[rev-vdW-DF2//r2SCAN+rVV10] (110) MgF2, reaction Mg* + en(g) → Mg(en)* (en = ethylenediamine) at a top Mg atom (originally bonded to 5 F), lateral cell area of 1.58 nm² (remark: not checked against measurements): ligand uptake energy (negative = exothermic) = -2.42 eV
[ωB97M-V//ωB97X-D3(BJ)] gas-phase abstraction MoH2Cp2 + F → MoHCp2 + HF (remark: this method missed its lab check on transition metals' reaction enthalpies): reaction enthalpy ΔHr (298 K) = -283.9 kJ mol⁻¹, reaction Gibbs free energy (T = 100 °C, p = 1 bar) = -293.2 kJ mol⁻¹, reaction Gibbs free energy (T = 200 °C, p = 1 bar) = -295.5 kJ mol⁻¹, reaction Gibbs free energy (T = 300 °C, p = 1 bar) = -297.6 kJ mol⁻¹, reaction Gibbs free energy (T = 400 °C, p = 1 bar) = -299.6 kJ mol⁻¹
[RPBE//rev-vdW-DF2] SiCl4* → SiCl3* + Cl* on Ni/Si-terminated NiSi(111) with 1.9 Me-amd per nm², 1.54 nm² cell, Me-amd: N,N'-dimethylacetamidinate (remark: the search may have missed a lower arrangement of the layer; the saddle is mainly another motion than the bond's breaking): ETS − E(gas-phase reactant) = 1.19 eV
[r2SCAN+rVV10] Si(100)-(2×1) passivated with one Cl per dimer atom (two per dimer), etch step (*Si)2(*SiCl)SiCl + Br(g) → Si-Br-Si, with the radical bridging the two atoms whose bond has parted (Br• breaking the Si-Si dimer bond), lateral cell area of 1.18 nm² (remark: its electronic state is in doubt; other bonds change too): length of the Si–Br bond formed in the reaction, in the product geometry = 2.38 Å
[rev-vdW-DF2] reaction Si3H8* + F* → SiH3SiH2SiH2* + HF* on Si-terminated PtSi(011) (axes b < a < c) precovered with 5.1 F per nm², simulation cell of 1.58 nm² in the surface plane (remark: this method missed its lab check on clean surfaces' barriers): reverse barrier height, Eb,rev, from products at infinite separation on the surface = 1.43 eV
[HSE06] 4H-SiC in P63mc, B on Si's site next to Mg on Si's site, on the quasi-cubic site of Si and the quasi-cubic site of Si, net spin 2 μB at charge +1 and 3 μB at charge 0 (remark: the spin is unsure; a lower electronic state was found; from an extrapolated curve; such barriers missed their lab check, and real ones can be far lower): classical e⁻ capture barrier (CCD curve crossing, q_initial = +1) = 0.10 eV
[r2SCAN+rVV10] La2Si2O7 (amorphous), one Ne atom, at one cell's bottleneck, in a ring of 2 La, 3 Si and 5 O atoms, centred 0.88 Å from the nearest atom of the undisturbed glass, closest contact Ne to Si 2.48 Å, at the transition state (remark: a learned potential made the glass; bonds of the glass change): q_Bader(Ne) = -0.04 e, largest single-atom displacement of the glass network = 1.92 Å, energy cost of deforming the glass = 0.94 eV, residual strain energy E_strain after removing the gas = 0.12 eV
[PBEsol ΔSCF on r2SCAN+rVV10 geometries] clean (001)-oriented C54 TiSi2 surface, surface Ti atom (bonded to 7 Si, and to N of the adsorbate; 0.1 Å above the adsorbate-free surface's top heavy atom) beside reacted Ti(NEtMe)4 (split into C9H24N3Ti (on Si and Ti) and C3H8N (on Ti)), areal coverage of 0.64 per square nanometer (remark: its lab check passed, but had no case like this; the thin slab distorts; the surface is metastable, as it has a lower form; other products may be lower): Ti 2p3/2 CLS relative to the substrate component = 0.54 eV
[r2SCAN] interstitial C at the coincidence heterointerface joining Al-terminated θ-phase CuAl2(001) to N-terminated WC-structured TaN(0001), Γ = 1/1.08 atoms/nm², 3:15 interface supercell, twisted by 15°, TaN lattice strained 0.1% and -3.7% (remark: not checked against measurements; an idealized interface, with no sites tried inside the TaN; the fracture surfaces are metastable; the conductor would break within itself first): free surface segregation energy, bulk CuAl2 interstitial site → CuAl2 fracture surface (negative when surface-bound) = -1.09 eV
[binary-encounter-Bethe (BEB) theory on G0W0 levels//ωB97X-D3(BJ)] gaseous AlMe2(NHtBu), name: (tert-butylamido)dimethylaluminium (remark: not checked against measurements): total ionisation cross section σ_ion for 70 eV electrons = 24.2 Å², total ionisation cross section σ_ion for 100 eV electrons = 23.3 Å², total ionisation cross section σ_ion for 200 eV electrons = 18.1 Å², total ionisation cross section σ_ion for 500 eV electrons = 10.4 Å², total ionisation cross section σ_ion for 1000 eV electrons = 6.28 Å²
[HSE06 on r2SCAN geometries] rutile GeO2 (P42/mnm) doped with Nb on 6.25% of the Ge sites (2.2×10²¹ cm⁻³), neutral dopants in a periodic supercell, undoped r2SCAN lattice parameters, without SOC (remark: not checked against measurements): centroid of the lowest minority-spin Nb d-derived conduction-band level above the VBM = 5.66 eV, lower edge of the lowest minority-spin Nb d band in the conduction band relative to the VBM = 5.52 eV, E_top(lowest minority-spin Nb d, CB) − E_VBM = 5.76 eV, filling of the lowest minority-spin Nb d level in the conduction band = 0.0 %, localization on Nb of the lowest minority-spin Nb d level in the CB = 68 %
[r2SCAN] tetragonal tantalum trialuminide in I4/mmm, D022 structure, [100] tensile loading, all other stress components relaxed to zero (remark: this method missed its lab check; in r2SCAN an instability sets in before the peak): ideal tensile strength (first maximum of the true stress) = 23.6 GPa, normalised ideal strength σid/E = 0.104
[HSE06-D3(BJ)//r2SCAN+rVV10 with a ωB97M-V cluster correction] α-cristobalite SiO2(101) at a hydroxyl coverage of 4.9 nm⁻² (one OH per silanol Si), reaction O-ZrI3* + H2O → O-ZrI2(OH)* + HI (co-reactant's ligand exchange; following O-H* + ZrI4 → O-ZrI3* + HI; the grafted Zr is bonded to one O and one OH of the surface), periodic cell with a 1.63 nm² cross section (remark: not checked against measurements; includes a rearrangement of the surface): ΔE_ads of the pre-reaction complex (negative when bound) = -1.06 eV
[PBEsol on HSE06 geometries] indium(III) phosphide, vacancy-sulfur pair (v_P–S_P), charge +1, spin 1/2, about C1 symmetry, nucleus: In with 3 P at 2.56 to 2.60 Å and 1 In at 3.22 Å, with the most spin (remark: this charge is never the stable one; the isotropic part lacks core polarization): isotropic hyperfine coupling constant a_iso for ¹¹⁵In = 1698 MHz, ¹¹⁵In anisotropic HF coupling A_aniso (A∥ = A_iso + 2A_aniso) = 72.6 MHz
[r2SCAN+rVV10] surface site with coordination number 5 on α-AlF3(01-12), ligand transfer F* + Si(CH3)3(NMe2) → NMe2* + SiF(CH3)3, which hands NMe2 to a top Al atom (originally bonded to 5 F), lateral cell area of 1.92 nm² (remark: not checked against measurements; the product has a lower form): overall reaction energy, separated reactants to separated products = 1.04 eV, energy of the desorbed gaseous product relative to its adsorbed state = 1.69 eV
[r2SCAN] β-gallium(III) oxide, sulfur-beryllium pair (S_O–Be_Ga), net charge +1, Ga and O sites with Ga–O bond lengths of 1.84–1.87 Å (×4) and 1.84–1.94 Å (×3) respectively: Bader charge on a single O atom at 4.0 Å from the defect centre = -1.30 e, Bader charge on a single O atom at 4.1 Å from the defect centre = -1.30 e, Bader charge on a single Ga atom at 4.4 Å from the defect centre = 1.95 e, Bader charge on a single O atom at 5.3 Å from the defect centre = -1.28 e
[BEEF-vdW on rescaled rev-vdW-DF2 geometries] substitutional Mg at the Si site 5.0 Å below the Si/Ti-terminated TiSi(210) surface, axes labelled so that b < c < a (remark: the same calculation in rev-vdW-DF2 missed its lab check on pure metals): substitutional energy of Mg at the Si site (μ_Mg and μ_Si from the pure solids) = 2.67 eV
[r2SCAN] single O atom inserted into amorphous Ru50Zr50, average over simulation cells (remark: not checked against measurements; a most stable site has a host atom moved to another place, and a lower one may have been missed; a learned potential made the glass): zero-point correction to the solution energy at the most stable site (from triplet O2 gas) = 0.02 eV, ZPVE correction to the diffusion activation energy = -0.01 eV
[HSE06] Janus 2H MoSSe monolayer (no substrate) with substitutional F_S (remark: such values missed their lab check): (+1/0) thermodynamic transition level above the valence band edge = 1.09 eV, (+1/0) thermodynamic transition level below the conduction band edge = 1.02 eV, (+1/0) charge transition level relative to the vacuum level = -4.98 eV, (0/-1) thermodynamic transition level above the valence band edge = 2.11 eV, (0/-1) thermodynamic transition level below the conduction band edge = 0.00 eV, (0/-1) charge transition level relative to the vacuum level = -3.96 eV
[HSE06 on r2SCAN geometries] amorphous Ga-Zn-O with Ga:Zn = 1:1, O vacancy holding one H (charge 0; as H on metal; the missing O was bonded to 2 Ga and 1 Zn; nearest metals Ga at 1.9 Å, Ga at 2.0 Å, Zn at 3.4 Å, Ga at 3.7 Å and Ga at 3.7 Å) (remark: not checked against measurements; a learned potential made the glass; this form is never the stable one in HSE06): overall ESR hyperfine broadening from In, Ga and H nuclei (standard deviation σ) = 1.8 mT, standard deviation σ of the entire In, Ga and H hyperfine pattern in ESR after removing the nucleus with the largest contribution = 1.3 mT, PR_spin (fraction of cell, ≈160 atoms) = 0.031
[transition-state theory on rev-vdW-DF2//r2SCAN+rVV10] Ge(100)-(2×1), with one SH and one H on each dimer, and every SH on the same side of the row, reaction S-H* + ZnEt2 → S-ZnEt* + C2H6 (first ligand exchange), 1.28 nm² cell (remark: r2SCAN+rVV10 missed its lab check on barriers): log₁₀ of the first-order rate constant for reaction from the adsorbed state, in s⁻¹, at 100 °C = 5.6, log₁₀ of the first-order rate constant for reaction from the adsorbed state, in s⁻¹, at 200 °C = 7.0, log₁₀ of the first-order rate constant for reaction from the adsorbed state, in s⁻¹, at 300 °C = 7.9, log₁₀ of the first-order rate constant for reaction from the adsorbed state, in s⁻¹, at 400 °C = 8.6
[r2SCAN ΔSCF on r2SCAN+rVV10 geometries] hydroxylated m-HfO2(-111) slab with 2.3 singly coordinated and 2.3 bridge-bonded OH groups per nm² of surface, surface O atom (bonded to 3 Hf, and to Si of the adsorbate; 1.0 Å below the adsorbate-free surface's top heavy atom) beside reacted SiBr4 (split into Br3Si (on Hf and O) and Br (on Hf)), areal coverage of 0.76 per square nanometer (remark: its lab check passed, but had no case like this; other products may be lower): O 1s BE (vs. E_vac of the adsorbate-free surface, one-point calibration to experiment) = 536.13 eV, O 1s CLS relative to the substrate component = 0.92 eV, O 1s XPS shift due to initial-state effects, measured from the substrate's own peak = 0.66 eV, final-state component of the O 1s CLS (referenced to the substrate line) = 0.26 eV
[PBEsol ΔSCF on r2SCAN+rVV10 geometries] CoSi2(111) (bare, Si-Co-Si termination), C atom (in C4CoO4; bonded to O and Co, and to Co and Si of the surface) of reacted Co2(CO)8 (split into 2 × C4CoO4 (on Co and Si)), areal coverage of 0.91 per square nanometer (remark: not checked against measurements; other products may be lower): core-level C 1s binding-energy shift (relative to C bonded to O and Co in gaseous Co2(CO)8, a mean over 6 such atoms, after adding the adsorbate-free surface's work function) = -2.94 eV
[harmonic transition-state theory on RPBE//rev-vdW-DF2] the reaction Si2Cl6* → 2 SiCl3* on Si-terminated NbSi2(10-12) precovered with 5.2 I per nm², 1.53 nm² cell (remark: only an estimate, as no saddle converged; may be too fast, as any rise to the separated fragments isn't counted; the reactant is unbound in this method, so this means little): 200 °C forward rate constant, log10(k/s⁻¹) = -13.3, 300 °C forward rate constant, log10(k/s⁻¹) = -8.9, 400 °C forward rate constant, log10(k/s⁻¹) = -5.8